DFT results

ωB97M-V//PBE0-D3(BJ) gives gaseous NbF an energy of the broken-symmetry triplet relative to the quintet of 46.1 kJ/mol.
PBE0-D3(BJ) gives gaseous MoF2 an energy of the broken-symmetry triplet relative to the quintet of 74.5 kJ/mol.
PBE0-D3(BJ) gives gaseous CoBr3 an energy of the broken-symmetry triplet relative to the quintet of 47.6 kJ/mol.
PBE0-D3(BJ) predicts that gaseous WI2 has an energy of the broken-symmetry triplet relative to the quintet of 71.8 kJ/mol.
ωB97M(2)//PBE0-D3(BJ) predicts that gaseous NbCl has an energy of the broken-symmetry triplet relative to the quintet of 62.5 kJ/mol.
ωB97M(2)//PBE0-D3(BJ) predicts that gaseous RuF2 (remark: spin-orbit coupling is treated only roughly) has an energy of the broken-symmetry triplet relative to the quintet of 64.3 kJ/mol.
ωB97M(2)//PBE0-D3(BJ) predicts that gaseous VI has an energy of the broken-symmetry triplet relative to the quintet of 62.5 kJ/mol.